## Ge$_{4}$Sb$_{2}$Se$_{7}$ [R$\bar{3}$m, no. 166]
HSE06 results
calculated smallest direct gap: 0.441 eV

## CaYCo$_{2}$Al [Imm2, no. 44]
MACE-MPA-0 (machine-learned potential) results
shear modulus (Hill average): 37.29 GPa
Young's modulus (Hill average): 95.73 GPa
Poisson's ratio (Hill average): 0.284
longitudinal speed of sound in a polycrystal: 5.067 km/s
transverse speed of sound in a polycrystal: 2.785 km/s
elastic Debye temperature: 346.9 K